Formula & Space group & System & Theory & Remark & Result \\
\hline
Ga3PtSr3Ge2 & P-62m & (10-10)-oriented surface, film 6.2 angstroms in thickness & DFT (PBEsol) & - & average nearest-neighbor distance ⟨dNN⟩ 2.809 Å; film thickness (nucleus to nucleus) 5.302 Å; minimum nearest-neighbour distance 2.682 Å \\
AlCr & P4/nmm & (001)-oriented surface, film 11.6 angstroms in thickness & HSE06 hybrid DFT & - & density of states within about 0.2 eV of the Fermi energy 0.126 states/eV per atom \\
ScSb3Se4Te2 & Pm & 2D sheet, layer number N = 1 & HSE06+D3 & - & theoretical minimum vertical band gap 1.615 eV \\
TlNdS2 & R-3m & - & PET-OMat-S (machine-learned potential) & - & average volume per atom 28.4 Å³/atom \\
AlGaGe & - & thin (110)-oriented layer, ≈11-Å-thick layer with the outermost Al substituted by Cd, indices in the ordered crystal's lattice basis & HSE06 hybrid DFT & - & theoretical energy gap 0.00 eV \\
HfSn2Pt2S10 & P3m1 & neutral S-on-Pt antisite (site 2 of 2), 45-atom cell, from the pure elements & r2SCAN meta-GGA & doubtful: it includes the strain energy of another functional's geometry & formation energy E_f 3.13 eV \\
ordered W2.5Mo0.5Ni & P-4m2 & - & r2SCAN meta-GGA & - & elastic stiffness coefficient c33 573.6 GPa; elastic stiffness coefficient c44 97.85 GPa; Poisson's ratio (Voigt–Reuss–Hill average) 0.301; polycrystalline longitudinal sound velocity 5.382 km/s; vt (polycrystal) 2.869 km/s; Debye temperature (elastic) 390.9 K \\
ordered As2S1.5Te1.5 & Cm & 2D sheet, thickness of 2 layers & DFT-LDA & doubtful & ionization potential (IP) 6.00 eV \\
Ta4W3 & Cm & - & r2SCAN+SOC & doubtful: it includes the strain energy of another functional's geometry & E_f -0.07 eV atom⁻¹ \\
IrRu3Hf4 & - & thin (100)-oriented layer, thickness ≈ 11 Å, indexed as {110} in the underlying cubic cell & mBEEF & - & E_vac − EF 4.47 eV \\
double perovskite NiMnSc2O6 & - & neutral O monovacancy (site 2 of 3), 40-atom simulation cell & r2SCAN meta-GGA & not the ground state & mean radial displacement of the defect's first coordination shell (positive outward) -0.001 Å; largest atomic shift in the host crystal 0.178 Å \\
La8Ge5Bi & I-4 & substitutional Si impurity at the Ge site (site 1 of 2), substitution level 1/10 & HSE06 hybrid DFT & - & density of states within about 0.4 eV of the Fermi energy 0.504 states/eV per atom \\
Mo3Hf2Si4 & P2_1/c & (100)-oriented surface, film 12.5 angstroms in thickness & HSE06 hybrid DFT & - & theoretical energy gap 0.00 eV \\
Sn2VBaF8 & P-1 & (010)-oriented surface, film 11.0 angstroms in thickness & PBEsol+DMFT & - & highest long-lived on-site d-electron moment in the paramagnetic (PM) phase 2.960 μB; max. d-shell μ_inst 2.998 μB \\
Ni3Pd2PtMnFe & Pm & - & r2SCAN meta-GGA & - & net spin moment 1.28 μ_B/atom \\
BiSr2SbO2Te3 & Cm & - & MACE-MPA-0+D3(BJ) (machine-learned potential) & - & Hill shear modulus 21.06 GPa; modulus of elasticity (Hill average) 53.27 GPa; highest zone-center phonon frequency of the computed cell 568.5 cm⁻¹; enthalpy of mixing ΔH_mix from the C2/m end members Sr2Bi2O2Te3 and Sr2Sb2O2Te3 -3.508 meV/atom; Poisson's ratio (Voigt–Reuss–Hill average) 0.265; polycrystalline longitudinal sound velocity 3.223 km/s \\